DFT results

hexagonal LiPtSn intermetallic in P63/mmc, No. 194 (type: half-Heusler) was studied in the RPA on a second structure type (on r2SCAN's orbitals), where its RPA energy difference (half-Heusler minus reference structure) equals 122 meV per atom and its absolute RPA energy difference from the half-Heusler structure equals 122 meV per atom.